4H-SiC [P63mc], C on Si's site next to interstitial H, 4H polytype, charge 0, spin 1/2, on the hexagonal site of Si, about Cs symmetry
functional: PBEsol on HSE06 geometries
total net spin on carbon atoms: 0.69 electrons
total net spin on hydrogen atoms: 0.05 electrons
total net spin on silicon atoms: 0.27 electrons